Calculated properties

A surface Ga atom (bonded to 3 N, and to Cl of the adsorbate; 0.2 Å below the adsorbate-free surface's top heavy atom) beside intact adsorbed Cl2 on GaN(10-10) (clean surface) (coverage = 1.01/nm2) was studied in r2SCAN on r2SCAN+rVV10 geometries (remark: at best metastable, as a reacted form is lower), where its Bader charge of Ga (ground state) equals 1.60 e and its Bader charge of Ga (with the core hole, counting its charge) equals 1.88 e.
Within optB88-vdW//rev-vdW-DF2, CH₃O adsorbed on the (211) face of rhodium already covered with 1.7 cyclopentadienyl ligands per square nanometer (lateral cell area: 1.78 nm²) (remark: the same calculation in rev-vdW-DF2 missed its lab check on clean surfaces; the search may have missed a lower arrangement of the layer; the clean surface's cell may differ in width) is found to have a change in adsorption energy from the clean surface (positive if weaker) of 0.04 eV.
Within rev-vdW-DF2, an ordered monolayer of the thiol C18H38S (R-SH → RS* + ½ H2, R = octadecyl) on (0001) face of bare cobalt (4.76 molecules/nm², 1 per cell) (remark: this kind of calculation missed its lab check; such tilts were far too large) is found to have a tilt of the tails from the surface normal of 38 degrees.
Ti at the coherent twin boundary of a Σ3 (111)[1-10] symmetric tilt bicrystal of fcc Al (1.21 solute atoms/nm²) was studied in GGA-PBEsol (remark: the same calculation in r2SCAN missed its lab check; the solute's site lies off the boundary plane), where its segregation energy from its most stable site in bulk Al (negative if bound) (most stable site) equals -0.03 eV.
3C-SiC (space group F-43m) doped with 1.5×10²¹ cm⁻³ Pb occupying 3.12% of the Si sites (neutral dopants arranged periodically, fixed undoped r2SCAN cell, without spin-orbit interaction) was studied in HSE06 on r2SCAN geometries (remark: not checked against measurements), where its band velocity relative to the undoped band's (corrected for the array's band folding, conduction band, at the level that one electron per dopant would reach) equals 0.98, its spectral weight kept by the unfolded band (conduction band, at the level that one electron per dopant would reach) equals 93 %, its share of the band on Pb (conduction band, at the level that one electron per dopant would reach) equals 2.3 % and its share of the band on the replaced atom before doping (conduction band, at the level that one electron per dopant would reach) equals 2.2 %.
Within a mean-field microkinetic model on r2SCAN+rVV10//rev-vdW-DF2 (worse than guessing on published processes), thermal ALD of TiSi2 on Si/Ti-terminated C54-TiSi2(131) (axes a < b < c) from Ti(CH3)2Cp2, then SiH3Cl (doses: 10 Pa for 2 s then 100 Pa for 10 s, with 5 s purges) (remark: this model missed its lab check; the model has no sink for the precursor's carbon, so any that stays limits growth; saturation is unsure, as dense layers rebuild the surface; no growth of TiSi2, with solid SiC favoured; that may be false, as this functional puts deposition too far uphill; not yet steady) is found to have a net Si growth per cycle (300 °C) of 0.00 atoms/nm² and a net Ti growth per cycle (300 °C) of 0.00 atoms/nm².
Within r2SCAN ΔSCF, an O atom (neighbours In at 2.07 Å (which has 4 O), In at 2.15 Å (6 O), In at 2.24 Å (6 O), In at 2.30 Å (6 O)) in amorphous ternary oxide containing indium and zinc in a mole ratio of 2 to 1 (sample 3, generated by quenching, no defect introduced) (remark: not checked against measurements; a learned potential made the glass) is found to have a core-level O 1s binding-energy shift (relative to its element's mean in the defect-free film) of 0.27 eV.
A Ga atom (bonded to 5 O at 1.89 to 2.06 Å) in Ga₂O₃ in the amorphous phase (sample 7, generated by quenching, no defect introduced) was studied in HSE06 on r2SCAN geometries (remark: such values missed their lab check; a learned potential made the glass), where its quadrupole coupling C_Q of ⁷¹Ga equals 16.6 MHz.
H_1 on Mo(211) was studied in r2SCAN+rVV10 (remark: this method missed its lab check on barriers; the slab's magnetism may be an artefact), where its hopping diffusion barrier in the easiest direction equals 0.418 eV and its hopping diffusion barrier in the second easiest direction equals 0.489 eV.
Within PW6B95-D3(BJ)//ωB97X-D3(BJ), HfI₄ + BCl₃ → HfClI₃ + BCl₂I (gas-phase ligand exchange) (remark: not checked against measurements) is found to have a transition-state enthalpy at 298 K (relative to the separated reactants, singlet path, step 2 of 2) of 21.6 kJ/mol.
Within rev-vdW-DF2, an ordered monolayer of the carboxylic acid C5H10O2 (R-COOH → RCOO* + ½ H2, R = butyl) on (111) face of bare platinum (3.75 molecules/nm², 1 per cell) is found to have a number of gauche bonds in the tails of 0 per cell, a mean number of bonds to the surface of 2 per molecule and a mean bond length from the molecule's O to the surface's Pt of 2.12 Å.
Within LAK on r2SCAN geometries, a Zn atom (bonded to 4 O; 2.85 Å from the defect) at interstitial H (charge +1; as a hydroxyl; nearest metals Zn at 2.4 Å, Zn at 2.4 Å, Zn at 2.4 Å, Ga at 2.6 Å and Zn at 2.8 Å) in amorphous ternary oxide containing gallium and zinc in a mole ratio of 1 to 2 (remark: such values missed their lab check; a learned potential made the glass; includes a lasting rearrangement of the glass) is found to have a quadrupole coupling C_Q of ⁶⁷Zn of 23.8 MHz.
Within DD-PBE0 on HSE06 geometries, the N_Ge–In_Ge complex in Ge-I (at the measured lattice, charge -1, spin 1/2, about C3v symmetry, nucleus: Ge with 4 Ge at 2.45 to 2.46 Å, 9.72 Å from the atom with the most spin, mean of 3 alike) (remark: the cell is far too small for this state; sensitive to the k-mesh) is found to have a net spin on the atom (in its Voronoi cell) of 0.005 electrons.
Within r2SCAN ΔSCF on r2SCAN+rVV10 geometries, a C atom (bonded to O and Co, and to Ti of the surface; one of 2 alike) of intact adsorbed CoCp(CO)2 on TiN(100) (clean surface) (coverage = 0.86/nm2) (remark: its lab check passed, but had no case like this; partly dissociated, with a bond stretched by over 18%) is found to have a core-level C 1s binding energy (from the Fermi level, calibrated to one measured line) of 286.00 eV.
Within r2SCAN on r2SCAN+rVV10 geometries, an O atom (bonded to C) of intact adsorbed CO on bare (10-10) face of beta-Si₃N₄ (coverage = 0.76/nm2) (remark: a bond of the surface opens; less sure, as electrons probably drifted into a level that the hole pulls down) is found to have a Bader charge of O (with the core hole, counting its charge) of -0.67 e and an adsorbate's gain of Bader electrons with the core hole (which overstates the charge transfer) of 0.70.
the reactant complex of the gas-phase protolysis RhCl3 + H2O2 → Rh(OOH)Cl2 + HCl (singlet) was studied in ωB97X-D3(BJ) (remark: a ground state's spin is unsure), where its entropy at 298 K and 1 bar relative to the separated reactants equals -162.2 J/(mol K).